DFT results

rev-vdW-DF2//r2SCAN+rVV10 gives NH2 adsorbed on Si(100)-(2×1), with one OH and one H on each dimer, and every OH on the same side of the row (coverage 0.85 per nm², intact) (remark: not checked against measurements; a self-trapped state could be lower; the gap nearly closes, so it's sensitive to the cell and method; at best metastable, as a reacted form is lower in r2SCAN+rVV10; a bond of the surface opens) an adsorption energy (negative if bound) of -2.15 eV.